Q: What does r²SCAN give for Na on Hf's site in monoclinic HfO2 [P21/c] (net spin 3 μB at charge +2 and 2 μB at charge +1) (remark: the spin is unsure; the same atoms are lower as another defect; one charge would lose its carrier to a band; such energies were too low in their lab check)?
A: The classical (Franck-Condon) emission energy for radiative electron capture at charge +2 is 3.87 eV.